## AgPt5 (space group P4/mmm)
WC results
mean density of states in a window of roughly ±0.2 eV centred on E_F: 1.464 states/eV per atom

## Mn2Pd4InP (space group R-3m)
DFT-r2SCAN results
formation energy: -0.46 eV/atom